DFT results

| formula | space group | theory | bulk modulus B0 [GPa] |
|---|---|---|---|
| Lu2CN2O2 | P-3m1 | DFT (r2SCAN) | 141 |
| PdP2 | Pa-3 | PET-OMat-S (machine-learned potential) | 140 |